First-principles data

Compound & Case & Functional & Remark & Middle pseudocubic lattice parameter [Å] \\
\hline
tetragonal (P42/nmc) HfO2 with Y on 6.25% of the cation sites and compensating vacancies on 1.56% of the O sites & clamped to the polar phase's (001) plane at 0% biaxial strain, in its own lowest orientation, one quasi-random Hf30Y2O63 cell & r2SCAN+rVV10 & not checked against measurements; the tetragonal cell is distorted, and is tetragonal only on average & 5.087 \\